Calculated properties

1. Sn$_{2}$NiAuPd (P3m1, trigonal): AM05 density of states within about 0.4 eV of the Fermi level 0.384 states/eV per atom
2. Ga$_{2}$Co$_{4}$CaSrB$_{2}$ (C2, monoclinic): HSE06 (remark: doubtful) hole mass (harmonic mean over directions) 0.516 m_e
3. RhNiP (P31m), As substituting for P (3-fold site), 1 in 9: PBEsol density of states within about 0.4 eV of the Fermi level 0.452 states/eV per atom
4. RuK$_{2}$Br$_{6}$ (C2/m, monoclinic): HSE06 calculated band gap 1.51 eV